Computed values

BaSr₂NiO₄ (C2/c, no. 15)
functional: LDA+U
net spin moment: 0.25 μB/atom

NdIr2 (Fd-3m)
functional: HSE06 hybrid DFT
net spin moment: 1.05 μB/atom
measured: saturation moment per atom 0.49 μB (cubic Laves)